DFT results

Pd5BiSe (P4/mmm), (001) surface by RPBE -> DFT (RPBE) adsorption energy for O* 2.214 eV, E_ads of OOH (RPBE) 4.45 eV, DFT-RPBE adsorption energy of atomic oxygen minus that of OOH -2.23 eV
Al2SnO5 (No. 63), Sc replacing Sn (ScSn) by the study of a defect (r²SCAN, against HSE06's band edges, with one trapped carrier's self-interaction removed) -> formation energy of the defect with the Fermi level at mid-gap, under growth conditions that favour it 0.31 eV
Zr15SnO32 (P1) by r2SCAN -> formation energy per atom -3.6 eV atom⁻¹
V2Rh5Si (No. 123) by r2SCAN -> density 10.06 g/cm^3, energy relative to the most stable decomposition products 88 meV per atom, E_coh 5.66 eV atom⁻¹, electronic DOS g(E_F) 0.71 per eV per atom
FeNiAs4 (P2/m) by r2SCAN -> minimum site-exchange energy of two unlike atoms 0.31 eV
Y3SbTe2 (No. 12) by r²SCAN+rVV10 -> cell volume per atom 29 Å³/atom
Hf6FeAl2 (No. 189) by r2SCAN -> density 11.18 g/cm^3, energy relative to the most stable decomposition products 13 meV per atom, E_coh 5.82 eV atom⁻¹, electronic DOS g(E_F) 0.88 per eV per atom
Th3Ni3As4 (No. 220), (110) face, spin-restricted by r2SCAN -> specific surface energy 1.6 J m⁻²
In5As3S3 (No. 25) by HSE06 -> calculated smallest valence-to-conduction band separation at the same k-point 1.00 eV
O'3-NaNiO2 by r²SCAN+U -> density 4.80 g/cm^3, energy relative to the most stable decomposition products -28 meV per atom [lab value: density = 4.72 g/cm³ (monoclinic low-temperature form)]
SrLa2Sc2O7 (No. 139) by QSGW -> calculated electronic band gap 6.6 eV
Ba8Pt8Te8SeO47 (P1), (001) surface by r2SCAN (remark: may be polar) -> specific surface energy 1.1 J m⁻²